Simulation summary

1. N<sub>6</sub>NbTi<sub>5</sub> (C2/m), neutral niobium on the titanium site (site 1 of 3), 36-atom cell: PBEsol mean outward relaxation of the nearest neighbours around the defect 0.044 Å, maximum displacement of a host atom from its unrelaxed position 0.059 Å
2. lithium indate (R-3m): PBEsol cell parameter a 3.176 Å, c-axis length 14.96 Å, mass per unit volume 5.865 g/cm³, mean nearest-neighbor separation 2.206 Å, mean nearest-neighbour (NN) distance of indium for a coordination number of 6 2.194 Å
3. TiV<sub>2</sub>W (Fm-3m): PBEsol theoretical band gap E<sub>g</sub> 0.0 eV
4. Al<sub>4</sub>GaInP<sub>6</sub> (P3m1): r2SCAN (remark: doubtful: the cell and its end members may not have kept one structure) mixing enthalpy with respect to P3m1 GaAl<sub>2</sub>P<sub>3</sub> and P3m1 InAl<sub>2</sub>P<sub>3</sub> 3.773 meV/atom
5. AlGa<sub>7</sub>N<sub>2</sub>P<sub>6</sub> (R3m): r2SCAN theoretical energy separation between the highest filled and lowest empty states 0.000 eV
6. zinc-blende aluminum monophosphide(110) surface (F-43m), 9.7 Å film: HSE06 VBM depth below vacuum 6.3 eV
7. CdS<sub>2</sub>Zn(11-20) surface (R3m), 7.9 Å film: HSE06 VBM depth below vacuum 6.7 eV
8. MnFe2NiB2 (Fmm2), Cu substituting for Ni, 1 in 6: r2SCAN near-Fermi-level density of states (DOS, window half-width ≈ 0.4 eV) 0.468 states/eV per atom, spin polarization around the Fermi energy -24.73 %, M<sub>tot</sub> per cell 46.64 μ_B, maximum site-projected spin moment 2.900 μ_B